First-principles data

the study of a defect (r2SCAN, against HSE06's band edges, with one trapped carrier's self-interaction removed) gives substitutional Na on the Sr site ($\mathrm{Na_{Sr}}$) in Sr$_{2}$PI in R$\bar{3}$m an E$_{form}$ (mid-gap Fermi level, growth conditions favoring the defect) of 0.76 eV.
the study of a defect (r2SCAN+rVV10, against HSE06's band edges) predicts that a H interstitial ($\mathrm{H_{i}}$) in Li$_{3}$TeF in Pm$\bar{3}$m has an E$_{form}$ (mid-gap Fermi level, growth conditions favoring the defect) of 2.39 eV.
the study of a defect (r2SCAN+rVV10, against HSE06's band edges, with one trapped carrier's self-interaction removed) gives interstitial H in K2TlBiSe3 in P213 an E$_{form}$ (mid-gap Fermi level, growth conditions favoring the defect) of 1.37 eV.
the study of a defect (r2SCAN, against HSE06's band edges) gives a Cl interstitial ($\mathrm{Cl_{i}}$) in YTiNbO$_{6}$ in P2$_{1}$/c an E$_{form}$ (mid-gap Fermi level, growth conditions favoring the defect) of 5.10 eV and an E$_{f}$(Cl_i) at E$_{F}$ = E$_{VBM}$ + E$_{g}$/2 with μ_Cl at its elemental value of 3.90 eV.